HSE06 ΔSCF on r2SCAN geometries predicts that a vacancy–hydrogen defect pair (V_Cd–H_i) in zinc-blende cadmium(II) telluride [F-43m, no. 216] (charge -1, atom: Cd with 4 Te at 2.79 to 2.87 Å, 4.5 Å from the defect) (remark: such values missed their lab check, which had only other elements) has a core-level Cd 3d binding-energy shift (relative to the perfect crystal) of -0.40 eV.